Calculated properties

According to PBE0-D3(BJ), the gas-phase reaction Zn(acac)2(NCMe) → Zn(acac)2 + MeCN (NCMe: acetonitrile, acac: acetylacetonato) (remark: not checked against measurements; a ligand is only loosely held) has a bond dissociation enthalpy at 298 K of 22.7 kJ/mol and a reaction entropy at 298 K and 1 bar of 123 J/(mol K). According to r2SCAN, diffusion of the interstitial O along the (211) twin boundary in C11b WSi2 (remark: not checked against measurements) has a segregation energy from the same defect in bulk WSi2 (negative if bound) of -2.36 eV. According to r²SCAN+rVV10, a surface Co atom (bonded to H and 9 Co; level with the adsorbate-free surface's top heavy atom; one of 2 alike) beside reacted trisilylamine (split into H8NSi3 (on Co) and H (on Co)) on bare Co(0001) (coverage 1.19 per nm²) (remark: other products may be lower) has a bond length Co-H of 1.80 Å, a shortest bond length Co-Co of 2.40 Å and a longest bond length Co-Co of 2.48 Å. According to rev-vdW-DF2 on r²SCAN+rVV10 geometries, one H2 molecule on free-standing graphene with a six-atom hole (one ring) (remark: r2SCAN+rVV10 missed its lab check on the few such cases measured; the molecule can also react with the sheet) has an adsorption energy (in its physisorption well, negative if bound) of -0.053 eV.